Task: estimate the PBEsol result for a Ga substitutional on Sn in tetragonal tin carbide (space group I-4m2) (1-in-16 doping, with -1.5% equibiaxial strain parallel to (001)).
Answer: lattice constant a 3.502 angstrom, cell length c 5.079 angstrom and relative variation of the volume per atom -0.895 %

Task: estimate the PBE result for a S substitutional on N (next to 1 Hf and 5 Zr) in monoclinic ordered Hf0.5Zr1.5CN (space group Cm) (with 12.5% sulfur).
Answer: lattice constant a 10.98 angstrom, b lattice parameter 3.311 angstrom, cell length c 5.737 angstrom, average distance from the dopant site to its 6 nearest neighbors 2.496 angstrom and relative variation of the volume per atom 2.808 %